Cu2InAlSe3S [P1] by GGA-PBEsol → E_form -0.54 eV atom⁻¹
Zr3Ir6FeCo2 [C2/m] by HSE06 (remark: not the ground state; doubtful: the cell isn't fully relaxed) → E_form -0.73 eV atom⁻¹
tetragonal Al2AuZr2 [P4/mbm] by AM05 (remark: doubtful: it includes the strain energy of another functional's geometry) → E_form -0.59 eV atom⁻¹
orthorhombic TaMg2N3 [Cmc21] by RPA@r²SCAN → E_form -1.16 eV atom⁻¹
TaV5C3 [R3] by WC (remark: doubtful: it includes the strain energy of another functional's geometry) → E_form -0.54 eV atom⁻¹
orthorhombic RhIr2Ru3Mo2 [Amm2] by GGA-PBEsol → E_form -0.25 eV atom⁻¹
trigonal W2VTa3C3 [P3m1] by optB86b-vdW → E_form -0.42 eV atom⁻¹
orthorhombic Ag3Cd2 [Immm] by GGA-PBEsol → E_form -0.07 eV atom⁻¹
tetragonal K2SCl4 [I4/mmm] by r²SCAN → E_form -1.34 eV atom⁻¹
cubic AlWSrBaO6 [F-43m] by WC → E_form -2.78 eV atom⁻¹
cubic RuMg2H6 [Fm-3m] by optB88-vdW → E_form -0.36 eV atom⁻¹
orthorhombic CuPtYLa [Amm2] by GGA-PBEsol → E_form -0.67 eV atom⁻¹